Calculated properties

| Crystal | Symmetry | Case | Functional | Principal ¹³C hyperfine coupling constant of smallest magnitude [MHz] | Middle principal component of the carbon-13 HFC tensor (ordered by magnitude) [MHz] | A(¹³C) principal value (largest in magnitude) [MHz] | Core-polarization contribution to the ¹³C isotropic hyperfine coupling constant [MHz] |
|---|---|---|---|---|---|---|---|
| 4H-SiC | - | Cl incorporated on the C sublattice (ClC), 4H polytype, charge 0, spin 1/2, on the hexagonal site of C, about Cs symmetry, nucleus: C with 4 Si at 1.88 to 1.89 Å, 4.38 Å from the atom with the most spin | HSE06 | 20.3 | 20.4 | 25.1 | -1.18 |
| C | #227 | C vacancy (VC), charge -2, spin 1, about C3v symmetry, nucleus: C with 4 C at 1.54 to 1.55 Å, 2.45 Å from the atom with the most spin, mean of 6 alike | HSE06 | 13.1 | 13.2 | 18.8 | -1.66 |